PBEsol predicts that monoclinic Cu2 Li1 S4 Sb1 (Pc, no. 7) has a formation energy of -0.4 eV atom⁻¹.
PBEsol+D3(BJ) gives KLi7O4 (P-43m) (remark: doubtful: it includes the strain energy of another functional's geometry) a formation energy of -1.7 eV atom⁻¹.
HSE06 predicts that tetragonal Al3 As3 Ga2 Sb2 (I4̄m2, no. 119) has a formation energy of -0.4 eV atom⁻¹.
mBEEF gives orthorhombic Ca1 Lu2 O4 (Cmcm, no. 63) (remark: doubtful: it includes the strain energy of another functional's geometry) a formation energy of -3.6 eV atom⁻¹.
r2SCAN+D3(BJ) gives trigonal As2 Cu1 Se1 (P3m1, no. 156) a formation energy of -0.1 eV atom⁻¹.
HSE06 gives monoclinic B8 C4 S1 Se3 (C2, no. 5) a formation energy of 0.0 eV atom⁻¹.
r2SCAN+SOC predicts that rhombohedral Bi2 La1 Y1 (R3̄m, no. 166) has a formation energy of -1.2 eV atom⁻¹.
PET-OMat-S (machine-learned potential) predicts that NbCo (Pnma) has a formation energy of -0.1 eV atom⁻¹.
LDA predicts that Sc4SbTe3S (Cm) (remark: doubtful: it includes the strain energy of another functional's geometry) has a formation energy of -1.4 eV atom⁻¹.
r2SCAN gives orthorhombic Co1 Fe1 Rh8 (Cmmm, no. 65) (remark: doubtful: it includes the strain energy of another functional's geometry) a formation energy of 0.0 eV atom⁻¹.
rev-vdW-DF2 predicts that trigonal Hf1 Se8 Ti3 (P3̄m1, no. 164) has a formation energy of -1.2 eV atom⁻¹.
r2SCAN+D3(BJ) gives Nb3Ge2 (P4/mbm) a formation energy of -0.5 eV atom⁻¹.
PBEsol+D3 predicts that tetragonal Hg2 Te3 Zn1 (I4̄m2, no. 119) (remark: doubtful: it includes the strain energy of another functional's geometry) has a formation energy of -0.2 eV atom⁻¹.
optB88-vdW predicts that hexagonal Ga3 Pd1 Rh2 Sc3 (P6̄2m, no. 189) (remark: doubtful: it includes the strain energy of another functional's geometry) has a formation energy of -0.9 eV atom⁻¹.
mBEEF gives rhombohedral Fr1 I2 K1 (R3̄m, no. 166) (remark: doubtful: it includes the strain energy of another functional's geometry) a formation energy of -1.8 eV atom⁻¹.
SOGGA predicts that triclinic Li2 S1 Se1 Si1 Te2 Zn1 (P1, no. 1) has a formation energy of -0.6 eV atom⁻¹.